Simulation summary

Calculations on Rh_C in 3C-CSi (charge state +1, free-carrier scattering neglected, defect concentration 1 × 10²⁰ cm⁻³) with r2SCAN + T-matrix and Boltzmann transport (remark: this method missed its lab check on dopants that give free carriers; the defect's scattering is probably a little low; may not be converged in the phonon mesh) yield a phonon thermal conductivity at 300 K with defect-induced force-constant changes but no mass difference of 282 W/(m K).